Compound; Symmetry; experiment; Functional; E_f [eV/atom]
La₃SnN; No. 166; -; r2SCAN; -1.12
Nb₄InBi; No. 99; -; r2SCAN+rVV10; 0.05
AgMg₂InS₄; No. 121; -; r2SCAN+rVV10; -1.10
Mn₉Au₂Al₅; No. 99; -; r2SCAN; -0.23
Sn₂SbSe₆; No. 162; -; r2SCAN+rVV10; -0.35
Nb5Ge4; P63/mcm; -; r2SCAN; -0.46
RbCd₁₇Zn₁₇InSe₃₆; No. 1; -; HSEsol; -0.77
ZrAl₂; No. 65; ZrAl2 (P63/mmc): formation enthalpy = -0.59 eV/atom (298 K); r2SCAN; -0.56
Li₂AuAl; No. 216; -; r2SCAN; -0.52
Bi2SiO5; Cmc21; -; r2SCAN+rVV10; -2.05
Li₂BaAl₂O₂N₂; No. 83; -; r2SCAN; -1.75
NiP₄; No. 14; -; r2SCAN; -0.22